According to MVS, Ge2 Ir1 La1 Si1 (space group I4mm, #107) has a N(E) within ~0.4 eV of E_F of 0.281 states/eV per atom. At the HSE06+D3(BJ) level, SnW2MoS8 (tin tungsten molybdenum sulfide) (space group P-6m2, #187) shows a calculated largest E_g near the Fermi energy of 0.539 eV and a calculated energy of the lowest unoccupied state relative to the highest occupied state of 0.539 eV. According to r2SCAN, Al substituting for In in chalcopyrite AgInSe2 (space group I-42d) (1 in 8) has an energy of substitution of -0.78 eV. At the r2SCAN level, the neutral point defect v_Mn in intermetallic Ta2Mn (space group I4/mmm, #139) (27-atom cell, Ta-rich) shows a defect formation energy of 1.89 eV.